Calculations on H interstitial in amorphous In-Mg-O (In:Mg = 5:1) with HISS (remark: a learned potential made the glass; not checked against measurements; some of its traps are shallow in r2SCAN, and may ionise in a larger cell) yield a site-to-site variation (standard deviation) of the +1/-1 defect level of 0.22 eV and a σ of ε(+1/-1) over sites, after any downhill hop at each charge of 0.21 eV.

With G0W0@ωB97X-D3(BJ)//ωB97X-D3(BJ), we obtain for gaseous BuPO3H2 (name: butylphosphonic acid) an ionization energy of occupied level 13, counted from the highest, degenerate levels grouped of 16.3 eV, an ionization energy of occupied level 14, counted from the highest, degenerate levels grouped of 16.7 eV, an ionization energy of occupied level 15, counted from the highest, degenerate levels grouped of 18.6 eV and an ionization energy of occupied level 16, counted from the highest, degenerate levels grouped of 19.7 eV.

With HISS, we obtain for V_C near the SiO2/4H-SiC(1-100) interface (3.7 Å past interface 1 into 4H-SiC, position bonded to 4 silicon atoms) (remark: one site in one model; the same calculation in HSE06 missed its lab check) a (+2/+1) charge transition level above the VBM of 4H-SiC of 1.68 eV, a (+1/0) charge transition level above the VBM of 4H-SiC of 2.04 eV, a (0/-1) charge transition level above the VBM of 4H-SiC of 3.16 eV and a (-1/-2) charge transition level above the VBM of 4H-SiC of 3.20 eV.

Calculations on the complex formed by a lanthanum substitutional on hafnium and an yttrium substitutional on zirconium (La_Hf–Y_Zr) in HfZrO4 (No. 7) (polar orthorhombic phase, Hf and Zr in alternate (001) planes, charge -1, spin 1/2, about C1 symmetry, nucleus: Hf with 7 O at 2.02 to 2.22 Å, 2.2 Å from the atom with the most spin) with DD-PBE0 on HSE06 geometries (remark: this charge is never the stable one; the defect's images may have set the spin's place; the isotropic part lacks core polarization) yield a Hf-177 isotropic HFCC of -22.2 MHz and a dipolar ¹⁷⁷Hf hyperfine coupling constant T (A∥ = a_iso + 2T) of -0.71 MHz.

With r2SCAN+rVV10, we obtain for the reaction HfCl4 → HfCl3* + Cl* (dissociative adsorption) on Ta(110) clean surface (slab model with a 1.23 nm² lateral cell) a change in the pre-reaction adsorption energy on including ZPE of 0.01 eV and a zero-point energy correction to the reaction energy from the separated reactants to the product of 0.02 eV.

With harmonic transition-state theory on rev-vdW-DF2, we obtain for loss of C2H5 from adsorbed Al(C2H5)3, giving Al(C2H5)2* and C2H5*, on Al-terminated Al3Ti(110) already carrying 5.0 C2H5 per nm² (slab area 1.4 × 10⁻¹⁴ cm² per cell) (remark: this method missed its lab check on clean surfaces' barriers; it may split as it lands; the layer rearranges into a higher form than its reference, and a lower one may exist; may be too fast, as any rise to the separated fragments isn't counted; further bonds break past the saddle) a log₁₀ of the forward rate constant kf (s⁻¹) at 200 °C of -4.9, a log₁₀ of the forward rate constant kf (s⁻¹) at 300 °C of -2.5 and a log₁₀ of the forward rate constant kf (s⁻¹) at 400 °C of -0.8.

Calculations on an O vacancy filled by one H in amorphous In2O3 (150-atom simulation cells) (mean over 9 sites with 4 In around the site, Fermi level at the conduction band minimum, against ½O2 and ½H2) with HSE06 (remark: a learned potential made the glass; not checked against measurements) yield a formation energy in charge state +1 of 2.27 eV.

Calculations on the band of the symmetric C-H stretch of CH3 bonded to O (one mode per cell) at the reacting site after the step O-H* + SiMe3(OMe) → O-SiMe2(OMe)* + CH4 on amorphous SiO2 with 4.1 OH/nm² (computational cell 1.5 nm² in area) with PBEsol (remark: not checked against measurements; one small patch, and a learned potential made the glass; the product may have lower forms; rough, from few k-points) yield an in-plane IR intensity per cell (x + y) of 32 km/mol.

Calculations on the complex formed by a boron substitutional on magnesium and a titanium substitutional on magnesium (B_Mg–Ti_Mg) in cubic MgO (No. 225) (charge -1, Cs symmetry, local vibrational mode: the only one, mainly a stretch of O-B) with r2SCAN yield a mode kinetic energy fraction on the defect B of 0.52, a mode kinetic energy fraction on O at 1.37 Å from the defect's B of 0.45 and an angular deviation from ⟨100⟩ of the motion of the boron atom in the defect of 11 °.

Calculations on the reaction In-O + HBr → In-Br + H-O of one molecule with one In-O bond in amorphous-phase InGaZnO4 (at one 2.19 Å bond chosen for a low-lying TS, where the attacked In has 6 O neighbors and the leaving O has 1 Zn and 3 In, at 93°, 98° and 128° to the bond) with PBE0-D3(BJ) on r2SCAN+rVV10 geometries (remark: the same calculation in r2SCAN+rVV10 missed its lab check on reaction energies; a learned potential made the glass; other bonds change too; the search is unsure in glasses with a metal; the molecule falls apart with no barrier; the attacked bond doesn't fully break) yield an overall reaction energy from the free gas molecule and guest-free glass to the product (negative if downhill) of -0.03 eV.

With r2SCAN, we obtain for the complex formed by a nitrogen substitutional on oxygen and a zinc substitutional on aluminum (N_O–Zn_Al) in α-Al2O3 (No. 167) (ground-state structure at each charge state q) (remark: not checked against measurements) an Ω_rel at q = 0 of 7.0 Å^3.

With rev-vdW-DF2, we obtain for O penetration into CoSi2(110) (Co/Si termination) (O coverage 9.9 nm⁻² (8 per cell), least strongly bound atom, lowest-energy adsorption site → lowest-energy subsurface site (depth ≤ 2.15 Å), others stay on the surface) (remark: not checked against measurements; the saddle leads to a state with a displaced host atom; not the effective barrier, as the route passes a lower minimum that would trap the atom) an energy of the saddle point relative to the starting site, without zero-point energy of 1.82 eV.